Simulation summary

Crystal  System  Theory  Remark  Result
3C-SiC:Be (F-43m, [Be] = 1.5×10²¹ cm⁻³, 3.12% of Si sites)  periodic doping, neutral charge state, lattice vectors held at pristine r2SCAN values, 3m symmetry at the dopant, SOC off  TASK on r²SCAN geometries  not checked against measurements; another form is close in energy, and other methods may prefer it; its carriers are neither clearly free nor bound  magnetic moment per dopant 0.96 μB; magnetic moment on Be 0.03 μB; magnetic moment on Be's neighbors 0.40 μB
Te-site-doped 2H-MoTe₂ (P63/mmc) with an atomic ratio As/(Te + As) of 1% (2.6×10²⁰ cm⁻³)  neutral dopants periodically arranged in the layered bulk, cell fixed to the undoped r2SCAN+rVV10 one, spin-orbit interaction omitted  TASK on r²SCAN+rVV10 geometries  not checked against measurements  magnetic moment per dopant 0.15 μB; magnetic moment on As 0.01 μB; magnetic moment on As's neighbors 0.05 μB
InGaZnO₄:Ce (R3m, 11.1% substitution on the In site, [Ce] = 1.4×10²¹ cm⁻³)  host crystal with unmixed Ga and Zn layers at its undoped r2SCAN lattice constants, regularly spaced neutral dopants, without spin-orbit effects  LAK on r²SCAN geometries  not checked against measurements; dopant states pin the Fermi level, so the carrier count is an estimate  magnetic moment per dopant 0.82 μB; magnetic moment on Ce 0.84 μB; magnetic moment on Ce's neighbors -0.05 μB
monoclinic β polymorph of Ga₂O₃ (C2/m) with Ga-site Re doping (site fraction 8.33%, dopant density 3.2×10²¹/cm³)  periodic supercell, dopant charge state q = 0, site next to 6 O, undoped r2SCAN cell parameters, SOC not included  LAK on r²SCAN geometries  not checked against measurements; dopant states pin the Fermi level, so the carrier count is an estimate  magnetic moment per dopant 2.11 μB; magnetic moment on Re 1.78 μB; magnetic moment on Re's neighbors 0.14 μB
4H-SiC (P63mc) with In on 0.781% of the Si sites (3.8×10²⁰ cm⁻³)  periodic array of neutral dopants, site beside 4 C (hexagonal), at the undoped r2SCAN lattice, site symmetry 3m, no spin-orbit coupling  TASK on r²SCAN geometries  not checked against measurements; another form is close in energy, and other methods may prefer it; its carriers are neither clearly free nor bound  magnetic moment per dopant 0.34 μB; magnetic moment on In 0.02 μB; magnetic moment on In's neighbors 0.09 μB
2H-WSe2 (P63/mmc) with V on 12.5% of the W sites (2.0×10²¹ cm⁻³)  bulk layered crystal, periodic array of neutral dopants, at the undoped r2SCAN+rVV10 lattice, no spin-orbit coupling  r²SCAN on r²SCAN+rVV10 geometries  not checked against measurements  magnetic moment per dopant 0.58 μB; magnetic moment on V 0.51 μB; magnetic moment on V's neighbors -0.07 μB